{"compound": "KO₆W₂", "space_group": "Fm-3m", "method": "r2SCAN meta-GGA", "total magnetic moment per atom [μ_B/atom]": 0.0}
{"compound": "AlB₆Sc₂", "space_group": "P6/mmm", "method": "r2SCAN meta-GGA", "total magnetic moment per atom [μ_B/atom]": 0.0}
{"compound": "BrCdO₂Sb", "space_group": "P2₁/m", "method": "r2SCAN+rVV10", "total magnetic moment per atom [μ_B/atom]": 0.0}
{"compound": "AlF₆Ga", "space_group": "R-3", "method": "r2SCAN+rVV10", "total magnetic moment per atom [μ_B/atom]": 0.0}
{"compound": "Cu₂H₂Pd", "space_group": "I4/mmm", "method": "r2SCAN meta-GGA", "total magnetic moment per atom [μ_B/atom]": 0.0}
{"compound": "Cs₃PSe₄", "space_group": "Pnma", "method": "r2SCAN+rVV10", "total magnetic moment per atom [μ_B/atom]": 0.0}
{"compound": "K3BiO4", "space_group": "P2/c", "method": "r2SCAN meta-GGA", "total magnetic moment per atom [μ_B/atom]": 0.0}
{"compound": "As₂LiO₇Sc", "space_group": "C2", "method": "r2SCAN meta-GGA", "total magnetic moment per atom [μ_B/atom]": 0.0}
{"compound": "Bi₃Se₄Te₂Tl₃", "space_group": "P-3m1", "method": "r2SCAN meta-GGA", "total magnetic moment per atom [μ_B/atom]": 0.0}
{"compound": "GeS₂", "space_group": "Ibam", "method": "r2SCAN+rVV10", "total magnetic moment per atom [μ_B/atom]": 0.0}
{"compound": "AsClGa", "space_group": "P-3m1", "method": "r2SCAN+rVV10", "total magnetic moment per atom [μ_B/atom]": 0.0}
{"compound": "NbRhTe₂", "space_group": "Cmce", "method": "r2SCAN+rVV10", "total magnetic moment per atom [μ_B/atom]": 0.0}
{"compound": "CuGeHfP", "space_group": "P4/nmm", "method": "r2SCAN meta-GGA", "total magnetic moment per atom [μ_B/atom]": 0.0}
{"compound": "(Br2)(ICl)2", "space_group": "P-1", "method": "HSE06+D3", "total magnetic moment per atom [μ_B/atom]": 0.0}
{"compound": "MgCo2Ge2", "space_group": "I4/mmm", "method": "r2SCAN meta-GGA", "total magnetic moment per atom [μ_B/atom]": 0.0}
{"compound": "Y3AlS6", "space_group": "R3", "method": "r2SCAN meta-GGA", "total magnetic moment per atom [μ_B/atom]": 0.0}
{"compound": "AcCuO₃", "space_group": "Pm-3m", "method": "r2SCAN meta-GGA", "total magnetic moment per atom [μ_B/atom]": 0.0}
{"compound": "B₅Mg₄Ru₃", "space_group": "C2", "method": "r2SCAN meta-GGA", "total magnetic moment per atom [μ_B/atom]": 0.0}
{"compound": "NaPdSb", "space_group": "Cmcm", "method": "r2SCAN meta-GGA", "total magnetic moment per atom [μ_B/atom]": 0.0}
{"compound": "CaGa₂Pd", "space_group": "Cmcm", "method": "r2SCAN meta-GGA", "total magnetic moment per atom [μ_B/atom]": 0.0}
{"compound": "AlPPt₅", "space_group": "P4/mmm", "method": "r2SCAN meta-GGA", "total magnetic moment per atom [μ_B/atom]": 0.0}
{"compound": "Al₂GaRh", "space_group": "P4₂/mnm", "method": "r2SCAN meta-GGA", "total magnetic moment per atom [μ_B/atom]": 0.0}
{"compound": "C₂N₇Na₅", "space_group": "I4/mmm", "method": "r2SCAN+rVV10", "total magnetic moment per atom [μ_B/atom]": 0.0}
{"compound": "Cd(N3)2", "space_group": "R-3m", "method": "r2SCAN meta-GGA", "total magnetic moment per atom [μ_B/atom]": 0.0}